Calculations on La2MnRh4B4 [C2/m] with r²SCAN yield a magnetic moment per atom of 0.18 Bohr magnetons per atom.
With r²SCAN, we obtain for the Cd(In) defect (3-fold site) in In2S [R-3m] (on 1 of 16 sublattice sites) a mean density of states in a window of roughly ±0.4 eV centred on E_F of 0.270 states/eV per atom.
Calculations on ordered LiAl0.5Ga0.5Te2 [I-4] with LDA yield a formation energy from the elements of -0.64 eV per atom.
With LDA, we obtain for the (001) surface of CrAl2 [I41/amd] (17.3 Å film) a workfunction of 4.51 eV.